Calculated properties

formula, space group, system, theory, remark, calculated E_g^dir [eV], expt.
Sc4InN5, C2/m, -1.5% uniaxial strain along [010], r2SCANh, -, 2.362, -
YIn₂Sc₂N₅, "Imm2, No. 44", -, DFT-PBE, -, 1.022, -
PbRbI₂Br, "Pmmm, No. 47", at 2 GPa, DFT-HSE06, -, 2.571, -
HfSSe, -, freestanding sheet, HSE06@PBE, -, 2.623, -
Pb2TiSnO6, Pmm2, -, DFT-PBE, -, 2.197, -
ScTaO4, P-4m2, at 4 GPa, GW (G₀W₀@PBE), -, 4.303, -
InAl2GaPAs3, Pm, +0.5% biaxial strain in the (001) plane, RPBE, -, 1.205, -
monoclinic sodium hydroxide, "P2₁/m, No. 11", +1.5% uniaxial strain along [010], DFT-HSE06, -, 4.803, -
ZrSn₂S₆, "P3̄m1, No. 164", -, DFT-PBE, -, 1.580, -
chalcopyrite copper gallium diselenide, -, at 2 GPa, DFT-HSE06, -, 1.423, "CuGaSe2 (chalcopyrite, I-42d) at ambient pressure: band gap = 1.65 eV (298 K)"
lithium niobate, "C2/m, No. 12", -, HSE06@PBE, -, 5.734, "LiNbO3 (R3c): smallest direct gap = 3.8 eV (single crystal, optical absorption)"
AlSbO4, P3121, at 6 GPa, DFT-HSE06, -, 4.318, -
Ti₃SrBa₂O₉, "Pm, No. 6", -2.4% biaxial strain in the (001) plane, B3LYP, -, 4.312, -
HfO2, -, sheet, DFT-PBEsol, -, 5.152, -
Ga₂Sc₂YN₅, "R3̄m, No. 166", -, DFT-HSE06, -, 2.751, -
WSi₃O₈, "C2, No. 5", -, GLLB-SC, -, 3.276, -
Sn₂PbC₃, "P3m1, No. 156", -1% uniaxial strain along [0001], GW (G₀W₀@PBE), -, 0.349, -
Ge₂Bi₂Te₅, "Cm, No. 8", -1% biaxial strain in the (010) plane, DFT (LDA), doubtful: the gap is so narrow that the bands may be crossed or inverted, 0.187, -
Cd₂SeTe, "R3m, No. 160", +1% biaxial strain in the (0001) plane, DFT-PBE, -, 0.202, -
GeSn3O4, -, sheet, DFT-PBE, -, 2.707, -
In₂GeSiO₇, "Cm, No. 8", -, DFT (LDA), -, 2.415, -
layered alpha-lithium aluminum oxide, -, -, DFT-PBE, -, 6.593, -
ZnCdMgSe₃, "P3m1, No. 156", on the lattice of MgCdZnS3, HSE06@PBE, -, 2.319, -
Mo₂SSe₃, "P3m1, No. 156", -, revPBE, -, 1.200, -